[a mean-field microkinetic model on RPBE//rev-vdW-DF2 (worse than guessing on published processes)] thermal ALD of HfSi on Si-terminated HfSi(210) (axes b < c < a) from HfCpCl3, then SiH2Cl2, doses: 10 Pa for 2 s then 100 Pa for 10 s, with 5 s purges (remark: this model missed its lab check; the model has no sink for the precursor's carbon, so any that stays limits growth; no growth of HfSi; that may be false, as this functional puts deposition too far uphill): net Hf gain per ALD cycle at a substrate temperature of 100 °C = 0.00 atoms/nm², net Si gain per ALD cycle at a substrate temperature of 100 °C = 0.00 atoms/nm², net Hf gain per ALD cycle at a substrate temperature of 200 °C = 0.00 atoms/nm², net Si gain per ALD cycle at a substrate temperature of 200 °C = 0.00 atoms/nm², net Hf gain per ALD cycle at a substrate temperature of 300 °C = 0.00 atoms/nm², net Si gain per ALD cycle at a substrate temperature of 300 °C = 0.00 atoms/nm²